DFT-r2SCAN predicts that YPd2P2 [I4/mmm] has a ΔH_f of -1.01 eV per atom.
DFT-r2SCAN gives WNi2 (1 1 0) [Immm] an adsorption energy of intact H2 (r²SCAN) of -0.45 eV.
r2SCAN+U gives LiCr(CO3)2 [R-3] a shear modulus of 55 GPa and a tensile modulus of 135 GPa.
DFT-r2SCAN gives GdCo2Ni2B (0 2 1) [Cmm2] an E_surf of 2.04 J/m².
DFT-r2SCAN predicts that Ti6Cr7 [R-3m] (remark: the magnetic order is undecided) has a magnetization M of 0.02 μ_B/atom.
RPBE predicts that In3SbTe3 (0 1 0) [Cm] (remark: relaxed again to a volume 14% larger than its try's) has an adsorption energy of atomic hydrogen at the GGA-RPBE level of 0.77 eV.
the study of a defect in HSE06 (with r2SCAN's lattice and size correction) gives Ti on Sr's site in scheelite SrWO4 [I41/a] a depth of the defect donor level from the conduction band edge (HSE06 hybrid functional) of 2.19 eV, an acceptor transition level of the defect above the valence band maximum (HSE06) of 5.57 eV and a deepest defect level from the nearest band edge (HSE06) of 2.35 eV.
the study of a defect (r2SCAN+rVV10, against HSE06's band edges) predicts that a Mn_Sb center in Sb16Se21S3 [P-1] has a defect formation enthalpy at mid-gap E_F under the growth conditions most favourable to the defect of 0.49 eV.
DFT-r2SCAN gives MgZrN2 (10-11) [P3m1] (remark: may be polar) an E_surf of 1.60 J/m².
r2SCAN+rVV10 gives CuNiS2 [Cmc21] a maximum local magnetic moment of 0.42 μB, a μ_0M of 0.00 T, an absolute DOS spin polarization at E_F of 0.00 % and an energy of the lowest non-ferromagnetic order relative to the ferromagnetic state of -10 meV per magnetic atom.
DFT-r2SCAN gives holmium orthoaluminate perovskite (1 0 0) an E_surf of 1.75 J/m².
As measured, CdSnO3 (R-3) has a band gap of 3.07 eV (ilmenite). DFT-HSE06 gives ilmenite CdSnO3 [R-3] a calculated VBM–CBM gap of 2.79 eV.
DFT-r2SCAN gives Co23B6 [Fm-3m] a bulk modulus B of 232 GPa.
the Wannier-Mott model (on r2SCAN's masses and permittivity) gives discandium trisulfide [Fddd] (remark: by the Wannier-Mott model) a calculated exciton binding energy included in the optical gap of 0.06 eV.
RPBE gives FeCo3Al2 (1 1 0) [P4/mmm] an adsorption energy of atomic hydrogen at the GGA-RPBE level of -0.49 eV.
DFT (LDA) predicts that Sc2AsS [R-3m] has a ΔH_f of -1.80 eV per atom.